{"formula": "amorphous InGaZnO4 quenched at 3 K/ps", "case": "O atom (bonded to 3 In and 1 Zn; 3.39 Å from the defect) at an O vacancy holding two H (charge 0; as two H on metals; the missing O was bonded to 1 In, 1 Ga and 2 Zn; nearest metals Ga at 1.9 Å, Zn at 2.2 Å, In at 2.4 Å, Zn at 2.5 Å and Ga at 3.5 Å)", "xc": "LAK on r2SCAN geometries", "remark": "such values missed their lab check; a learned potential made the glass", "nuclear quadrupole coupling constant C_Q of ¹⁷O [MHz]": 2.08}
{"formula": "amorphous In-Ga oxide (In:Ga = 3:1)", "case": "O atom (neighbours Ga at 1.98 Å (which has 4 O), In at 2.18 Å (5 O), In at 2.27 Å (4 O), In at 2.53 Å (6 O); 2.58 Å from the defect) at an O vacancy holding one H (charge +1; as H on metal; the missing O was bonded to 1 In and 2 Ga; nearest metals Ga at 2.1 Å, In at 2.3 Å, Ga at 2.7 Å, Ga at 3.3 Å and In at 3.5 Å)", "xc": "LAK on r2SCAN geometries", "remark": "such values missed their lab check; a learned potential made the glass; the sign means little, as η is near 1", "nuclear quadrupole coupling constant C_Q of ¹⁷O [MHz]": -2.09, "EFG tensor asymmetry": 0.87}
{"formula": "amorphous In-Ga-Zn oxide (In:Ga:Zn = 1:3:2)", "case": "O atom (bonded to 1 In, 1 Ga and 3 Zn; 3.83 Å from the defect) at interstitial H (charge -1; as a hydroxyl; nearest metals Zn at 2.6 Å, Ga at 2.6 Å, Ga at 2.7 Å, In at 3.3 Å and In at 3.3 Å)", "xc": "LAK on r2SCAN geometries", "remark": "such values missed their lab check; a learned potential made the glass; metals trap two of the electrons, and in HSE06 such forms are almost never as stable as charge +1", "nuclear quadrupole coupling constant C_Q of ¹⁷O [MHz]": 1.88}
{"formula": "amorphous In-Ga-Zn oxide (In:Ga:Zn = 3:1:1)", "case": "O atom (bonded to 3 In and 1 Zn at 1.93 to 2.37 Å), defect-free, quenched sample 2", "xc": "LAK on r2SCAN geometries", "remark": "such values missed their lab check; a learned potential made the glass", "nuclear quadrupole coupling constant C_Q of ¹⁷O [MHz]": 1.63}
{"formula": "In-Ga-O in the amorphous phase (In:Ga at. ratio 1:1)", "case": "O atom (bonded to 4 In; 3.72 Å from the defect) (the lower in coupling of 2 such) at interstitial H (charge -1; as a hydroxyl; nearest metals In at 2.7 Å, In at 2.7 Å, Ga at 2.9 Å, In at 3.0 Å and In at 3.0 Å)", "xc": "LAK on r2SCAN geometries", "remark": "such values missed their lab check; a learned potential made the glass; metals trap two of the electrons, and in HSE06 such forms are almost never as stable as charge +1", "nuclear quadrupole coupling constant C_Q of ¹⁷O [MHz]": -1.71}
{"formula": "non-crystalline In–Ga–Zn oxide with [In]:[Ga]:[Zn] = 1:2:1", "case": "O atom (bonded to 1 Ga and 2 Zn; 3.92 Å from the defect) at an O vacancy (charge +2; the missing O was bonded to 2 Ga and 1 Zn; nearest metals Zn at 2.2 Å, Ga at 2.3 Å, Ga at 2.3 Å, Ga at 3.0 Å and Ga at 3.2 Å)", "xc": "HSE06 on r2SCAN geometries", "remark": "such values missed their lab check; a learned potential made the glass", "nuclear quadrupole coupling constant C_Q of ¹⁷O [MHz]": 5.11}
{"formula": "amorphous In-Ga-Zn oxide (In:Ga:Zn = 1:1:2)", "case": "O atom (bonded to 1 In, 1 Ga and 2 Zn; 2.74 Å from the defect) at an O vacancy holding one H (charge +1; as H on metal; the missing O was bonded to 2 Ga and 1 Zn; nearest metals Ga at 1.7 Å, Ga at 1.9 Å, Zn at 2.0 Å, In at 3.2 Å and Zn at 3.4 Å)", "xc": "HSE06 on r2SCAN geometries", "remark": "such values missed their lab check; a learned potential made the glass", "nuclear quadrupole coupling constant C_Q of ¹⁷O [MHz]": -2.82}
{"formula": "non-crystalline In–Ga–Zn oxide with [In]:[Ga]:[Zn] = 2:1:1", "case": "O atom (bonded to 2 In, 1 Ga and 1 Zn at 1.89 to 2.43 Å), quenched, defect-free, sample ID 2", "xc": "HSE06 on r2SCAN geometries", "remark": "such values missed their lab check; a learned potential made the glass", "nuclear quadrupole coupling constant C_Q of ¹⁷O [MHz]": -2.10}
{"formula": "non-crystalline In–Ga–Zn oxide with [In]:[Ga]:[Zn] = 3:1:2", "case": "O atom (bonded to 3 In and 1 Ga; 2.73 Å from the defect) at interstitial H (charge -1; as H on metal; nearest metals In at 1.8 Å, Ga at 2.2 Å, Zn at 2.3 Å, In at 3.1 Å and In at 3.3 Å)", "xc": "LAK on r2SCAN geometries", "remark": "such values missed their lab check; a learned potential made the glass; usually not the lowest form at this charge", "nuclear quadrupole coupling constant C_Q of ¹⁷O [MHz]": -3.16}
{"formula": "amorphous Ga-Zn oxide (Ga:Zn = 1:2)", "case": "O atom (bonded to 2 Ga and 1 Zn; 3.63 Å from the defect) at an O vacancy (charge +2; the missing O was bonded to 2 Ga and 2 Zn; nearest metals Ga at 2.1 Å, Zn at 2.4 Å, Zn at 2.8 Å, Ga at 3.0 Å and Zn at 3.4 Å)", "xc": "DFT-r2SCAN", "remark": "such values missed their lab check; a learned potential made the glass; includes a lasting rearrangement of the glass", "nuclear quadrupole coupling constant C_Q of ¹⁷O [MHz]": 4.14, "EFG tensor asymmetry": 0.57}